First-principles data

Q: What does r²SCAN+rVV10 give for Si(OEt)4 adsorbed on α-cristobalite SiO2(101) with 4.9 single silanols per nm² (not dissociated, surface concentration 0.61E14 cm-2) (remark: this method missed its lab check)?
A: The adsorbate binding energy Eb (more negative = stronger binding) is -1.34 eV.